First-principles data

Compound & System & Method & Remark & Result \\
\hline
the reaction N2H4* → NH2NH* + H* on Ru(0001) precovered with 1.3 (Cp) per nm² & 1.59 nm² cell & harmonic transition-state theory on optB88-vdW//rev-vdW-DF2 & the same calculation in rev-vdW-DF2 missed its lab check on clean surfaces' barriers & base-10 logarithm of the forward reaction rate constant in s⁻¹ at 200 °C 5.3; base-10 logarithm of the forward reaction rate constant in s⁻¹ at 300 °C 6.7; base-10 logarithm of the forward reaction rate constant in s⁻¹ at 400 °C 7.7; log10 of the site-normalized backward rate constant in s⁻¹ at unit coverages, 300 °C -0.3 \\
the reaction Rh(cod)(Cp)* → Rh(cod)* + (Cp)* on Rh(111) precovered with 3.8 NH per nm² & 1.57 nm² cell, cod: 1,5-cyclooctadiene & harmonic transition-state theory on r2SCAN+rVV10//rev-vdW-DF2 & the same calculation in rev-vdW-DF2 missed its lab check on clean surfaces' barriers; only an estimate, as no saddle converged; the slab's lower magnetic state isn't used; may be too fast, as any rise to the separated fragments isn't counted & base-10 logarithm of the forward reaction rate constant in s⁻¹ at 200 °C 5.5; base-10 logarithm of the forward reaction rate constant in s⁻¹ at 300 °C 6.7; base-10 logarithm of the forward reaction rate constant in s⁻¹ at 400 °C 7.6 \\
MoCl$_5$* → MoCl$_4$* + Cl* on Mo-precovered, Si-terminated tetragonal MoSi$_2$(112) (19.4 Mo/nm²) & slab cell with a surface area of 1.24 nm² & harmonic transition-state theory on optB88-vdW//rev-vdW-DF2 & the same calculation in rev-vdW-DF2 missed its lab check on clean surfaces' barriers; the surface itself rearranges; the layer rearranges into a lower form than its reference; an adsorbed state may be short-lived; it may split as it lands; the saddle has no imaginary mode on a rigid slab; may be too fast, as any rise to the separated fragments isn't counted; further bonds break past the saddle & base-10 logarithm of the forward reaction rate constant in s⁻¹ at 200 °C 10.0; base-10 logarithm of the forward reaction rate constant in s⁻¹ at 300 °C 10.5; base-10 logarithm of the forward reaction rate constant in s⁻¹ at 400 °C 10.8 \\
the reaction cyclo[CH(O)CHCHCHCHCH]* → cyclo[CCHCH(O)CHCHCH]* + H* on Ir(211) & - & harmonic transition-state theory on r2SCAN+rVV10//rev-vdW-DF2 & the same calculation in rev-vdW-DF2 missed its lab check on barriers & base-10 logarithm of the forward reaction rate constant in s⁻¹ at 200 °C 5.7; base-10 logarithm of the forward reaction rate constant in s⁻¹ at 300 °C 7.0; base-10 logarithm of the forward reaction rate constant in s⁻¹ at 400 °C 7.9; log10 of the site-normalized backward rate constant in s⁻¹ at unit coverages, 300 °C 7.7 \\
reaction Si2H6* → SiH3SiH2* + H* on Ni/Si-terminated NiSi(111) precovered with 1.9 acac per nm² & 1.54 nm² cell, acac: acetylacetonate & harmonic transition-state theory on RPBE//rev-vdW-DF2 & getting through the layer probably has a higher barrier; no saddle, as the path falls straight to the products; the reactant is unbound in this method, so this means little & base-10 logarithm of the forward reaction rate constant in s⁻¹ at 200 °C 6.7; base-10 logarithm of the forward reaction rate constant in s⁻¹ at 300 °C 7.5; base-10 logarithm of the forward reaction rate constant in s⁻¹ at 400 °C 8.0 \\
the reaction Mo(CO)6* → Mo(CO)5* + CO* on Mo(110) precovered with 4.6 NH per nm² & 1.75 nm² cell & harmonic transition-state theory on rev-vdW-DF2 & this method missed its lab check on clean surfaces' barriers; no saddle, as the path falls straight to the products; may be too fast, as any rise to the separated fragments isn't counted & base-10 logarithm of the forward reaction rate constant in s⁻¹ at 200 °C 10.9; base-10 logarithm of the forward reaction rate constant in s⁻¹ at 300 °C 11.4; base-10 logarithm of the forward reaction rate constant in s⁻¹ at 400 °C 11.6; base-10 logarithm of the reaction probability per incident gas molecule at 300 °C, if not blocked by the layer 0.0 \\
reaction N2H4* → 2 NH2* on Mo/N-terminated β-Mo2N(001) & - & harmonic transition-state theory on rev-vdW-DF2 & this method missed its lab check on barriers & base-10 logarithm of the forward reaction rate constant in s⁻¹ at 200 °C 11.4; base-10 logarithm of the forward reaction rate constant in s⁻¹ at 300 °C 11.8; base-10 logarithm of the forward reaction rate constant in s⁻¹ at 400 °C 12.1; log10 of the site-normalized backward rate constant in s⁻¹ at unit coverages, 300 °C -8.3; base-10 logarithm of the reactive sticking coefficient at 300 °C 0.0 \\
CH$_3$CH(CH$_2$)CH$_3$ transfer from Al(CH$_3$CH(CH$_2$)CH$_3$)3Cl* to the Al-terminated Al$_3$Ta(110) surface to give Al(CH$_3$CH(CH$_2$)CH$_3$)2Cl* and CH$_3$CH(CH$_2$)CH$_3$* & - & harmonic transition-state theory on r2SCAN+rVV10//rev-vdW-DF2 & the same calculation in rev-vdW-DF2 missed its lab check on barriers; an earlier saddle may be higher; only an estimate, as no saddle converged; further bonds break past the saddle & base-10 logarithm of the forward reaction rate constant in s⁻¹ at 200 °C 7.1; base-10 logarithm of the forward reaction rate constant in s⁻¹ at 300 °C 8.1; base-10 logarithm of the forward reaction rate constant in s⁻¹ at 400 °C 8.9 \\
CH$_3$CH_ads → CH$_3$C_ads + H_ads on aluminum-terminated theta-phase CuAl$_2$(001) & - & harmonic transition-state theory on optB88-vdW//rev-vdW-DF2 & the same calculation in rev-vdW-DF2 missed its lab check on barriers; the surface itself rearranges & base-10 logarithm of the forward reaction rate constant in s⁻¹ at 200 °C 0.8; base-10 logarithm of the forward reaction rate constant in s⁻¹ at 300 °C 3.1; base-10 logarithm of the forward reaction rate constant in s⁻¹ at 400 °C 4.7; log10 of the site-normalized backward rate constant in s⁻¹ at unit coverages, 300 °C 4.5 \\
elementary step SiClI$_2$* → SiI$_2$* + Cl* over the silicon-terminated (021) facet of C49-phase TiSi$_2$ (axis convention a < c < b) & - & harmonic transition-state theory on RPBE//rev-vdW-DF2 & the surface itself rearranges; an adsorbate has partly split; the barrier may be far too high, as the path may not begin at the reactant's lowest pose & base-10 logarithm of the forward reaction rate constant in s⁻¹ at 200 °C 8.6; base-10 logarithm of the forward reaction rate constant in s⁻¹ at 300 °C 9.3; base-10 logarithm of the forward reaction rate constant in s⁻¹ at 400 °C 9.8 \\
H transfer from H$_2$O* to hfac* to form Hhfac* and OH* on the Cu(111) surface & Hhfac: hexafluoroacetylacetone (enol), hfac: hexafluoroacetylacetonate & harmonic transition-state theory on rev-vdW-DF2 & this method missed its lab check on barriers; a lower minimum lies just before the saddle & log10 k$_{fwd}$ (s⁻¹ per site, unit coverages) at 200 °C 7.5; log10 k$_{fwd}$ (s⁻¹ per site, unit coverages) at 300 °C 7.9; log10 k$_{fwd}$ (s⁻¹ per site, unit coverages) at 400 °C 8.2 \\
HCN* → CN* + H* on W(110) & - & harmonic transition-state theory on r2SCAN+rVV10//rev-vdW-DF2 & the same calculation in rev-vdW-DF2 missed its lab check on barriers & base-10 logarithm of the forward reaction rate constant in s⁻¹ at 200 °C 1.5; base-10 logarithm of the forward reaction rate constant in s⁻¹ at 300 °C 3.6; base-10 logarithm of the forward reaction rate constant in s⁻¹ at 400 °C 5.1; log10 of the site-normalized backward rate constant in s⁻¹ at unit coverages, 300 °C 1.3; base-10 logarithm of the reactive sticking coefficient at 300 °C 0.0 \\
the reaction SiHCH2CHCH2* → SiCH2CHCH2* + H* on Si-terminated NiSi2(111) & - & harmonic transition-state theory on r2SCAN+rVV10//rev-vdW-DF2 & the same calculation in rev-vdW-DF2 missed its lab check on barriers & base-10 logarithm of the forward reaction rate constant in s⁻¹ at 200 °C 4.4; base-10 logarithm of the forward reaction rate constant in s⁻¹ at 300 °C 5.9; base-10 logarithm of the forward reaction rate constant in s⁻¹ at 400 °C 7.0; log10 of the site-normalized backward rate constant in s⁻¹ at unit coverages, 300 °C 6.9 \\
reaction CH3* → CH2* + H* on Al-terminated RuAl(100) precovered with 7.4 CH3 per nm² & slab cell with a surface area of 1.07 nm² & harmonic transition-state theory on optB88-vdW//rev-vdW-DF2 & the same calculation in rev-vdW-DF2 missed its lab check on clean surfaces' barriers; the layer rearranges into a higher form than its reference, and a lower one may exist & base-10 logarithm of the forward reaction rate constant in s⁻¹ at 200 °C -2.4; base-10 logarithm of the forward reaction rate constant in s⁻¹ at 300 °C 0.3; base-10 logarithm of the forward reaction rate constant in s⁻¹ at 400 °C 2.2 \\
the reaction CH2NH2* → CH2NH* + H* on Co/Si-terminated CoSi(100) & - & harmonic transition-state theory on rev-vdW-DF2 & this method missed its lab check on barriers & base-10 logarithm of the forward reaction rate constant in s⁻¹ at 200 °C 1.7; base-10 logarithm of the forward reaction rate constant in s⁻¹ at 300 °C 3.7; base-10 logarithm of the forward reaction rate constant in s⁻¹ at 400 °C 5.2; log10 of the site-normalized backward rate constant in s⁻¹ at unit coverages, 300 °C 2.4 \\
the reaction CH2* → CH* + H* on Si-terminated CoSi2(111) precovered with 16.1 Si per nm² & 1.12 nm² cell & harmonic transition-state theory on optB88-vdW//rev-vdW-DF2 & the same calculation in rev-vdW-DF2 missed its lab check on clean surfaces' barriers & base-10 logarithm of the forward reaction rate constant in s⁻¹ at 200 °C -3.6; base-10 logarithm of the forward reaction rate constant in s⁻¹ at 300 °C -0.6; base-10 logarithm of the forward reaction rate constant in s⁻¹ at 400 °C 1.4; log10 of the site-normalized backward rate constant in s⁻¹ at unit coverages, 300 °C 4.2 \\